monoclinic MgCdZn2S4 [Cm, monoclinic] / PBEsol / V/N: 21 Å3/atom
rhombohedral Fe2Ni2Al [R-3m, rhombohedral] / PBEsol / net magnetic moment μ: 1.1 μB per atom